Computed values

Bi3SbTe6 [R3m], -2.4% biaxial strain in the (0001) plane, other dimensions held by PBE+D3(BJ) → energy relative to the unstrained cell 12.08 meV/atom, mean in-plane stress, positive in tension -2.566 GPa
ReMn₂Cu₃Al₆ [C2/m], uniaxial [001] strain of +1.5% by PET-OMat-S (machine-learned potential) → energy relative to the unstrained cell 0.839 meV/atom, uniaxial stress, positive in tension 1.396 GPa
ZnAl₂O₄ spinel, -2.4% (001) biaxial strain by PBE → energy relative to the unstrained cell 10.01 meV/atom, mean in-plane stress, positive in tension -6.788 GPa
Co₂Ag₂In₃Al₃ [Pm], -4.5% (001) biaxial strain by vdW-DF-C09 (remark: doubtful) → energy relative to the unstrained cell 30.22 meV/atom
FeSi-type RuGe, -0.75% (001) biaxial strain by MACE-MPA-0+D3(BJ) (machine-learned potential) → energy relative to the unstrained cell 1.434 meV/atom, mean in-plane stress, positive in tension -2.186 GPa
GaAl2As3 [P3m1], +1.5% biaxial strain in the (0001) plane by SevenNet-0 (machine-learned potential) → energy relative to the unstrained cell 4.187 meV/atom, mean in-plane stress, positive in tension 1.848 GPa
cubic BaTiO3 [Pm-3m], -3.6% uniaxial strain along [111], other dimensions held by PET-OMAD-S (machine-learned potential) → energy relative to the unstrained cell 18.16 meV/atom, uniaxial stress, positive in tension -13.30 GPa
Li₃VO₄ [Pnma], uniaxial [001] strain of +1.5% by PBEsol → energy relative to the unstrained cell 0.322 meV/atom, uniaxial stress, positive in tension 0.909 GPa
SnSiO₄ [Cmmm], +0.8% (001) biaxial strain by rigid-ion Morse (force field) → energy relative to the unstrained cell 1.923 meV/atom, mean in-plane stress, positive in tension 3.785 GPa
Nb3TiN4 [P-6m2], -1% biaxial strain in the (0001) plane by PET-MAD-S 1.6 (machine-learned potential) → energy relative to the unstrained cell 3.852 meV/atom, mean in-plane stress, positive in tension -5.980 GPa
Sn₂GeSi₇ [Imm2], strained +3% in shear between [001] and [100] by r2SCAN → energy relative to the unstrained cell 4.062 meV/atom, shear stress 1.895 GPa
GaBP₂ [R3m], +1% (0001) biaxial strain by r2SCAN → energy relative to the unstrained cell 2.369 meV/atom, mean in-plane stress, positive in tension 2.390 GPa